Calculated properties

| crystal | system | method | remark | result |
|---|---|---|---|---|
| gaseous SbCl2(NiPr2) | name: dichloro(diisopropylamido)antimony | G0W0@ωB97X-D3(BJ)//ωB97X-D3(BJ) | not checked against measurements | IE of occupied level 20, numbered from the top with degenerate levels merged 22.6 eV; IE of occupied level 21, numbered from the top with degenerate levels merged 23.5 eV; IE of occupied level 22, numbered from the top with degenerate levels merged 24.2 eV; IE of occupied level 23, numbered from the top with degenerate levels merged 25.0 eV; IE of occupied level 24, numbered from the top with degenerate levels merged 25.2 eV; IE of occupied level 25, numbered from the top with degenerate levels merged 28.0 eV |
| gaseous Al(NEt2)3 | name: tris(diethylamido)aluminium | G0W0@ωB97X-D3(BJ)//ωB97X-D3(BJ) | not checked against measurements | IE of occupied level 20, numbered from the top with degenerate levels merged 27.1 eV |